Calculated properties

gaseous SFBr (name: bromofluorosulfur) was studied in ωB97M-V//ωB97X-D3(BJ), where its adiabatic ionisation potential (AIP) equals 9.48 eV.
the reaction Ru(chd)* → Ru* + chd* on Al-terminated RuAl(100) precovered with 9.3 Al per nm² (1.07 nm² cell, chd: 1,3-cyclohexadiene) was studied in r2SCAN+rVV10//rev-vdW-DF2 (remark: the same calculation in rev-vdW-DF2 missed its lab check on clean surfaces' barriers; only an estimate, as no saddle converged; the clean surface's value is doubtful), where its ΔE_TS relative to the clean surface (gas-phase reference for both) equals -1.46 eV.
An O atom (neighbours In at 2.05 Å (which has 5 O), In at 2.09 Å (6 O), In at 2.09 Å (6 O)) in a-In-Ga-O (cation ratio In:Ga = 1:1) (defect-free melt-quenched model 2, after rearrangement to a lower-energy configuration, 1 eV broadening, energies calibrated against the measured peak of ZnO) was studied in r2SCAN with half a core hole (remark: such values missed their lab check; a learned potential made the glass), where its O K-edge absorption onset at a cross section of 0.25 Mb equals 531.07 eV, its center of gravity of the O K-edge absorption from 528 to 548 eV equals 538.42 eV, its O K-edge NEXAFS peak position (1st of 3) equals 533.4 eV, its O K-edge photoabsorption peak location (no. 2 of 3) equals 537.5 eV and its oxygen K-edge NEXAFS peak position (3rd peak out of 3) equals 540.0 eV.
A surface Al atom (bonded to 3 O, and to C of the adsorbate; 0.6 Å above the adsorbate-free surface's top heavy atom; one of 2 alike) beside reacted AlMe3 (split into CH3Al (on O) and 2 × CH3 (on Al)) on bare α-Al₂O₃ (0001) substrate (0.73 nm⁻² coverage) was studied in PBEsol ΔSCF on r2SCAN+rVV10 geometries (remark: its lab check passed, but had no case like this; its calibration, in a metal, may not carry over; other products may be lower), where its Al 2p3/2 BE (vs. E_vac of the adsorbate-free surface, one-point calibration to experiment) equals 77.51 eV.
Within harmonic transition-state theory on optB88-vdW//rev-vdW-DF2, the reaction SiHBr* → SiBr* + H* on Si-terminated TiSi(210) (axes b < c < a) (remark: the same calculation in rev-vdW-DF2 missed its lab check on barriers) is found to have a log₁₀ of the forward rate constant k_f (s⁻¹) at 200 °C of 8.9, a log₁₀ of the forward rate constant k_f (s⁻¹) at 300 °C of 9.7, a log₁₀ of the forward rate constant k_f (s⁻¹) at 400 °C of 10.3 and a log₁₀(k_−1/s⁻¹), reverse step, per site with θ = 1 for each reacting adsorbate, T = 300 °C of 11.3.
Within HSE06, a cadmium substitutional on silicon (Cd_Si) in 4H-SiC (at a hexagonal (h) Si lattice site, total spin moment 1 μB in the -1 charge state and 0 μB in the -2 charge state) is found to have a mass-weighted lattice relaxation ΔQ between the -1 and -2 charge states of 0.76 amu^½ Å and a largest atom displacement on changing charge state, -1/-2 of 0.05 Å.
Within LDA, Gd,F-codoped polar orthorhombic ZrO₂ (Pca2₁) with Gd on 6.25% of cation sites and F on 3.12% of anion sites (zero pressure, single Zr₃₀Gd₂O₆₂F₂ SQS realization, uniform (no nucleation or domain walls) switching via Pbcm with through-plane O displacement past the cations) (remark: the same calculation in r2SCAN+rVV10 missed its lab check; real films switch at far lower fields) is found to have an intrinsic coercive field from the maximum slope of the switching path, forward of 15.2 MV/cm and an E_c (intrinsic, max. path slope, backward) of 14.7 MV/cm.
Within LAK on r2SCAN geometries, an O atom (bonded to 1 In, 1 Ga and 2 Zn at 1.86 to 2.26 Å) in a-InGaZnO₄ model prepared by cooling at 270 K/ps (melt-quench model no. 8, without defects) (remark: such values missed their lab check; a learned potential made the glass) is found to have a ¹⁷O quadrupolar coupling constant C_Q of 1.64 MHz.
Within harmonic transition-state theory on rev-vdW-DF2, the reaction CH2CHCHCH2* → CH2CHCHCH* + H* on N/Ti-terminated TiN(100) (remark: this method missed its lab check on barriers) is found to have a log₁₀ of the forward rate constant k_f (s⁻¹) at 200 °C of -5.8, a log₁₀ of the forward rate constant k_f (s⁻¹) at 300 °C of -2.4, a log₁₀ of the forward rate constant k_f (s⁻¹) at 400 °C of 0.0, a log₁₀(k_−1/s⁻¹), reverse step, per site with θ = 1 for each reacting adsorbate, T = 300 °C of 8.4 and a log10 of the reactive sticking coefficient at 300 °C of -10.8.
CH₂OH* → CH₂* + OH* on Al/Sc-terminated Al₃Sc(111) was studied in rev-vdW-DF2, where its C–O distance in the transition state, breaking bond equals 1.90 Å, its magnitude of the TS imaginary frequency with the slab atoms held fixed equals 429 cm-1, its Bader charge on the adsorbate in the transition state (net) equals -1.27 e and its zero-point energy contribution to the forward activation barrier equals -0.09 eV.
The reaction Sc(HCOO)2* + HCOOH(g) → Sc(HCOO)3* + H* (on O) at a top Sc atom (originally bonded to 5 O) on clean Sc₂O₃(111) slab with the bixbyite structure (periodic surface cell, 1.67 nm² in area) was studied in ωB97M-V//r2SCAN+rVV10 (remark: not checked against measurements; a state may be metastable; the last uptake includes an O atom's return to its site), where its energy change on ligand uptake equals -1.70 eV.
an As dangling bond (backed by two Ga and one In) near the interface of Al2O3 on In0.5Ga0.5As(110) (0.6 Å into the In0.5Ga0.5As from interface 1, the upper (110) face of In0.5Ga0.5As against Al2O3) was studied in r2SCAN (remark: one site in one model; one charge is only metastable; the defect moves or rebonds away from this site; a charge may be bound only by the small cell; the same calculation in HSE06 failed its lab check on Si and SiC), where its 0/-1 trap level above the In₀.₅Ga₀.₅As valence band edge equals -0.19 eV.
Within rev-vdW-DF2, an ordered monolayer of the sulfonic acid C18H38O3S (R-SO3H → RSO3* + ½ H2, R = octadecyl) on unmodified copper (111) (molecular coverage 5.21 nm⁻², 2 per periodic cell) is found to have a no. of gauche bonds in tails of 0 per cell, an average number of bonds to the surface of 2.5 per molecule and a bond length ⟨r(O_mol–Cu_surf)⟩ of 2.09 Å.
the H penetration TS at Al₃Ta(110) (Al-terminated) (10.0 at./nm² of adsorbed H (7 per simulation cell), path linking the weakest-bound atom's most stable surface and subsurface (to 2.15 Å depth) sites, others as surface spectators) was studied in rev-vdW-DF2, where its lower transverse-mode frequency of hydrogen in the rigid-lattice approximation equals 809 cm-1 and its H local vibrational mode (LVM) frequency, higher of two normal to the migration path, host frozen equals 1832 cm-1.
the aqueous oxidation of the Si-Ge bond of SiH(SiH3)2-GeH3 (a cluster model of SiGe) by HO2⁻ (3 further explicit waters, etchant at 1 mol/L, multistep oxidation) was studied in ωB97M-V/C-PCM//B3LYP-D4 (remark: this method missed its lab check; the change with temperature is unreliable; ωB97M-V's barriers for Ge and SiGe are far above those from measured etch rates), where its per-bond log10 TST rate (rate in s⁻¹) for 1 M etchant at T = 80 °C equals 5.4.
Substitutional Au on the Si site at the 30° Shockley partial dislocation in Si (space group Fd3̄m, No. 227) (Burgers vector 1/6⟨112⟩, line along ⟨110⟩, glide plane (111), core structure: glide set, with its core atoms paired along the line, one defect per 15.4 Å of line) was studied in dielectric-dependent r2SCAN hybrid on r2SCAN geometries (remark: the same calculation in r2SCAN missed its lab check; may be wrong, to judge by measurements), where its defect–dislocation interaction energy at E_F = E_g/2 above the VBM, attraction counted as positive, charge -1 at the core and 0 in bulk equals 1.44 eV.
Within scalar-relativistic LDA, a homonuclear pair of neutral antimony atoms in isolation (lowest-energy state found, with respect to the isolated atoms) (remark: not checked against measurements) is found to have a pair interaction energy at an interatomic distance of 0.35 Å of 9489.2 eV, a pair interaction energy at an interatomic distance of 0.4 Å of 6629.8 eV, a pair interaction energy at an interatomic distance of 0.45 Å of 4813.5 eV, a pair interaction energy at an interatomic distance of 0.5 Å of 3568.3 eV, a pair interaction energy at an interatomic distance of 0.6 Å of 2018.5 eV and a pair interaction energy at an interatomic distance of 0.7 Å of 1180.4 eV.
Within r2SCAN+rVV10, the ligand transfer F* + AlCl(CH3)2 → Cl* + AlF(CH3)2, which hands Cl to a top Hf atom (originally bonded to 5 F and 3 O; already with 1 Cl in place of as many F) on fluorine-terminated m-HfO₂(1̄11) with a F surface density of 18.3 nm⁻² (periodic surface cell, 1.31 nm² in area) (remark: the starting surface has a lower form; the surface is metastable, as it has a lower form) is found to have a difference in zero-point energy between the transition state and the adsorbed state (TS minus adsorbed) of 0.00 eV, a ΔZPE‡ (separated reactants → TS) of 0.06 eV and a zero-point energy change upon adsorption prior to reaction of 0.06 eV.
Within HSE06-D3//r2SCAN+rVV10, Co(CO)3(NO) adsorbed on hydroxylated anatase TiO2(001), with 4.7 terminal OH per nm² (coverage 0.78 per nm², intact) (remark: not checked against measurements; the real surface's reconstruction is left out) is found to have an E_slab+ads − E_slab − E_ads,free of -0.67 eV.
An O atom (bonded to 4 In at 2.11 to 2.32 Å) in a-In-Zn-O (cation ratio In:Zn = 1:1) (melt-quench model no. 3, without defects) was studied in r2SCAN (remark: such values missed their lab check; a learned potential made the glass), where its ¹⁷O quadrupolar coupling constant C_Q equals -1.95 MHz and its EFG asymmetry parameter η equals 0.31.
Within RPBE on r2SCAN+rVV10 geometries, single Cr atom on freestanding 1H-WS₂ monolayer with an S divacancy formed by removing the top and bottom S atoms of one column (remark: not checked against measurements; assumes that the spin changes freely) is found to have a trans-sheet penetration energy barrier measured from the as-landed position of 3.40 eV.
Within HSE06-D3(BJ)//r2SCAN+rVV10, the etch step (*O)SiF3 + CHF3(g) → *OCHF2 + SiF4(g) (CHF3 breaking the last Si-O back bond; once the site has reacted with 1 HF) on amorphous SiO₂ surface with 4.1 fluorine atoms per square nanometer (at the Si atom initially coordinated to three F at 1.56, 1.57 and 1.57 Å and one O at 1.61 Å, breaking the 1.61 Å bond, 1.45 nm² supercell) (remark: r2SCAN+rVV10 missed its lab check on barriers; one patch of a glass that a learned potential made; one site of one small amorphous model; the surface is metastable, as it has a lower form) is found to have an activation energy E_a with respect to the adsorbed reactant state of 2.67 eV, a ΔE_TS vs. isolated reactants of 2.52 eV, a reverse barrier from the adsorbed products of 2.71 eV and an overall activation barrier including desorption (largest uphill energy difference from any state to a later one) of 2.67 eV.
The reaction N-H* + MoO2Cl2 → N-MoO2Cl* + HCl at a full inhibitor layer of trichloro(propyl)silane (bound by Si(nPr)Cl3 + H* → SiC3H7Cl2* + HCl; 2.6 per nm²), less one molecule per cell, on amorphous Si3N4 with 4.3 NH2 and 4.3 NH per nm² (1.16 nm² cell) was studied in optB88-vdW//r2SCAN+rVV10 (remark: not checked against measurements; its edge-sharing tetrahedra may be unusually reactive; one patch of a glass that a learned potential made; the slab has a lower form), where its net reaction energy with reactants and products at infinite separation equals 0.20 eV.
Within B2GP-PLYP-D3(BJ)//ωB97X-D3(BJ), the gas-phase dissociative ionization e⁻ + Cr(CO)3 → Cr(CO)2⁺ + CO + 2 e⁻ (remark: not checked against measurements; a ground state's spin is unsure) is found to have a thermodynamic threshold (T = 0 K) of 6.53 eV.